Calculated properties

Zr2Ni12P7 (space group P-6), r2SCAN structure | DFT-PBEsol | ballistic-limit conductance per cross-sectional area, current crossing the (0001) plane: 0.243 ×10¹⁵ S/m² | ballistic-limit conductance per cross-sectional area, current crossing the (101̄0) plane: 0.144 ×10¹⁵ S/m² | ballistic-limit conductance per cross-sectional area, current crossing the (112̄0) plane: 0.143 ×10¹⁵ S/m² | ballistic-limit conductance per cross-sectional area, current crossing the (101̄1) plane: 0.237 ×10¹⁵ S/m²
Na2In (space group C2221), r2SCAN structure, axes a < c < b | LAK (remark: its Fermi surface is small, so slight doping could change this greatly) | ballistic-limit conductance per cross-sectional area, current crossing the (111) plane: 0.0342 ×10¹⁵ S/m²
SrCd2 (space group Imma), r2SCAN structure, axes a < b < c | DFT-r2SCAN | ballistic-limit conductance per cross-sectional area, current crossing the (111) plane: 0.373 ×10¹⁵ S/m²
orthorhombic Mo₂CoB₂ (space group Immm, no. 71) | LAK (remark: not checked against measurements) | ballistic-limit conductance per cross-sectional area, current crossing the (001) plane: 0.589 ×10¹⁵ S/m² | ballistic-limit conductance per cross-sectional area, current crossing the (100) plane: 0.739 ×10¹⁵ S/m² | ballistic-limit conductance per cross-sectional area, current crossing the (010) plane: 0.842 ×10¹⁵ S/m² | ballistic-limit conductance per cross-sectional area, current crossing the (110) plane: 0.765 ×10¹⁵ S/m² | ballistic-limit conductance per cross-sectional area, current crossing the (101) plane: 0.721 ×10¹⁵ S/m² | ballistic-limit conductance per cross-sectional area, current crossing the (011) plane: 0.779 ×10¹⁵ S/m²